Calculated properties

* SrAl2O4 [P63], Mg on Al's site, site 6c at 0.02 0.34 0.7: DFT-HSE06 E(−/+) - E_VBM 1.25 eV, E_CBM - E(−/+) 4.58 eV